Calculated properties

* SiSn [Cm], +1.5% (001) biaxial strain: GFN1-xTB (tight binding) energy relative to the unstrained cell 3.399 meV/atom, mean in-plane stress, positive in tension 1.359 GPa
* W2MoSi6 [C222], sheared by +1.5% between the [001] and [010] axes: MACE-MPA-0 (machine-learned potential) energy relative to the unstrained cell 1.798 meV/atom, shear stress 2.843 GPa
* KBiHf2O6 [Amm2], +1.5% (001) biaxial strain: DFT-PBE (remark: doubtful) energy relative to the unstrained cell 5.458 meV/atom
* AgAuSn [I4/mmm], -3% uniaxial strain along [110]: MACE-MPA-0 (machine-learned potential) energy relative to the unstrained cell 4.154 meV/atom, uniaxial stress, positive in tension -2.156 GPa
* Cs6CdZnBr10 [I-42m], +3% biaxial strain parallel to (001), zero out-of-plane strain: PET-OMAD-S (machine-learned potential) energy relative to the unstrained cell 4.390 meV/atom, mean in-plane stress, positive in tension 0.559 GPa
* cubic perovskite LaAlO3, -3% strain along the [001] axis, no transverse cell relaxation: PBE+D3 energy relative to the unstrained cell 11.74 meV/atom, uniaxial stress, positive in tension -12.07 GPa
* WMoGe2Si2 [C2/m], +1.5% (010) biaxial strain: PET-OMAD-S (machine-learned potential) energy relative to the unstrained cell 8.136 meV/atom, mean in-plane stress, positive in tension 5.983 GPa
* TiSiC2 [P3m1], +1.6% biaxial strain parallel to (0001), zero out-of-plane strain: PET-OMAD-S (machine-learned potential) energy relative to the unstrained cell 7.786 meV/atom, mean in-plane stress, positive in tension 6.468 GPa
* low cristobalite (SiO2), uniaxial strain ∥ [001]: +2%: DFT (LDA) energy relative to the unstrained cell 0.685 meV/atom, uniaxial stress, positive in tension 0.881 GPa
* GaBP2 [R3m], -1.5% (0001) biaxial strain: PET-OMat-S+D3(BJ) (machine-learned potential) energy relative to the unstrained cell 4.649 meV/atom, mean in-plane stress, positive in tension -3.285 GPa
* In2GaAlN4 [Pc], -0.8% (001) biaxial strain: DFT-PBEsol energy relative to the unstrained cell 2.115 meV/atom, mean in-plane stress, positive in tension -2.930 GPa
* cubic BaZrO3, uniaxial strain ∥ [111]: +1.2%: DFT (LDA) energy relative to the unstrained cell 1.395 meV/atom, uniaxial stress, positive in tension 2.692 GPa
* Ta3Nb5N8 [Imm2], +2.4% strain along the [001] axis, no transverse cell relaxation: PET-OMAD-S (machine-learned potential) energy relative to the unstrained cell 9.066 meV/atom, uniaxial stress, positive in tension 11.35 GPa
* In2SeS, sheet, +1.2% biaxial strain in its plane: DFT-PBEsol energy relative to the unstrained cell 2.096 meV/atom, mean in-plane stress, positive in tension 0.871 N/m
* rock-salt GeSe [Fm-3m], -1.5% biaxial strain in the (001) plane: AM05 energy relative to the unstrained cell 6.166 meV/atom, mean in-plane stress, positive in tension -3.114 GPa
* Ge9Si [I-4m2], +2.4% biaxial strain in the (001) plane, other dimensions held: DFT (r2SCAN) energy relative to the unstrained cell 12.79 meV/atom, mean in-plane stress, positive in tension 3.873 GPa
* Cd4S3Se [Cm], -4.5% biaxial strain parallel to (001), zero out-of-plane strain: DFT-PBE (remark: doubtful) energy relative to the unstrained cell 44.85 meV/atom
* D022 TaAl3, uniaxial strain ∥ [001]: -2%: EAM (force field) energy relative to the unstrained cell 0.880 meV/atom, uniaxial stress, positive in tension -0.775 GPa
* Zr3HfO8 [Amm2], +1.5% biaxial strain in the (001) plane, other dimensions held: DFT-PBEsol energy relative to the unstrained cell 8.892 meV/atom, mean in-plane stress, positive in tension 8.703 GPa
* Ru2RhCo [P2/m], sheared by +2.25% between the [100] and [010] axes: MACE-MPA-0 (machine-learned potential) energy relative to the unstrained cell 3.480 meV/atom, shear stress 3.683 GPa
* CaMoO3 [Cmcm], -3% (001) biaxial strain: DFT-PBEsol (remark: doubtful) energy relative to the unstrained cell 24.81 meV/atom
* In2GaAlSb4 [Cm], +3% biaxial strain in the (001) plane: DFT-PBE energy relative to the unstrained cell 12.80 meV/atom, mean in-plane stress, positive in tension 2.027 GPa
* CaCu5-type YCo5, -2.25% strain along the [0001] axis, no transverse cell relaxation: SevenNet-0 (machine-learned potential) energy relative to the unstrained cell 5.744 meV/atom, uniaxial stress, positive in tension -6.052 GPa
* TiTaAl6 [Cmmm], +3% biaxial strain in the (001) plane: PET-MAD-S 1.6 (machine-learned potential) energy relative to the unstrained cell 23.86 meV/atom, mean in-plane stress, positive in tension 7.672 GPa